{"formula": "MgZrPd2", "sg": "P63/mmc", "xc": "HSE06", "bulk modulus [GPa]": 127}
{"formula": "VRe2", "sg": "Fd-3m", "xc": "MACE-MPA-0 (machine-learned potential)", "bulk modulus [GPa]": 292}
{"formula": "W3Pt", "sg": "Pm-3n", "case": "on the lattice of V3Pt", "xc": "PBEsol", "bulk modulus [GPa]": 578}
{"formula": "SiGe", "sg": "P-6m2", "xc": "WC", "bulk modulus [GPa]": 79}
{"formula": "Au5Al", "sg": "P4/mmm", "xc": "LDA", "remark": "doubtful: it relaxed to a cell whose proportions differ from the given one's by over 8%", "bulk modulus [GPa]": 182}
{"formula": "PuTl3", "sg": "Pm-3m", "xc": "PBEsol", "bulk modulus [GPa]": 57}
{"formula": "Pd6PbSb", "sg": "C2/m", "case": "C2/m order", "xc": "MACE-MPA-0 (machine-learned potential)", "bulk modulus [GPa]": 137}
{"formula": "SrCa2YTe4", "sg": "P2/m", "xc": "MACE-MPA-0 (machine-learned potential)", "bulk modulus [GPa]": 38}